Calculated properties

When CsCuF6 (R-3, No. 148) is calculated with r²SCAN+D3(BJ) (remark: doubtful: it includes the strain energy of another functional's geometry), the formation energy per atom is -1.6 eV/atom. We ran AM05 on Li2MgSe4Sn (I-4, No. 82) (remark: doubtful: it includes the strain energy of another functional's geometry) and found that its formation energy per atom is -0.9 eV/atom.